DFT results

- clean Si(001)-2×1 terminated by a monolayer of As, neutral As atom on Si's site, in-plane supercell area 2.36 nm²: r²SCAN+rVV10 mean length of the As atom's bonds to the host (in the ninth atomic layer) 2.43 Å
- clean (001) surface of germanium with 2×1 periodicity, neutral As atom on Ge's site, in-plane supercell area 1.28 nm²: r²SCAN+rVV10 mean bond distance from As in the top atomic layer to neighbouring host atoms 2.48 Å, average bond length between As in the second atomic layer and its host neighbors 2.51 Å, mean length of the As atom's bonds to the host (in the third atomic layer (between the dimer rows)) 2.51 Å, mean length of the As atom's bonds to the host (in the third atomic layer (under a dimer row)) 2.48 Å, mean length of the As atom's bonds to the host (in the fourth atomic layer (between the dimer rows)) 2.52 Å, mean length of the As atom's bonds to the host (in the fourth atomic layer (under a dimer row)) 2.48 Å